DFT results

BePd deposited on ZrO2 / DFT (r2SCAN) (remark: a learned potential made the glass; this method failed a lab check: effective work function on HfO₂) / gate electrode EWF 3.968 eV
Pd on Ga2AsP(110) / DFT (r2SCAN) / interface energy -1.72 J/m^2